1. CuCoF3 (space group R-3c): r2SCAN+U net magnetic moment μ 0.00 μ_B/atom
2. NiTiMoO6 (space group P-31c): r2SCAN+U net magnetic moment μ 0.00 μ_B/atom
3. tetragonal Pt2ThO4 (space group I41/a, tetragonal): r2SCAN net magnetic moment μ 0.00 μ_B/atom
4. triclinic Mo9Ge (space group P-1, triclinic): r2SCAN net magnetic moment μ 0.00 μ_B/atom
5. orthorhombic NaCaVO4 (space group Cmcm, orthorhombic): r2SCAN net magnetic moment μ 0.00 μ_B/atom
6. tetragonal Mn3CuPo4 (space group I-42m, tetragonal): r2SCAN net magnetic moment μ 1.75 μ_B/atom
7. CsMgAlF6 (space group Imma): r2SCAN net magnetic moment μ 0.00 μ_B/atom
8. TlTiTe2 (space group P-3m1): r2SCAN (remark: the magnetic order is undecided) net magnetic moment μ 0.21 μ_B/atom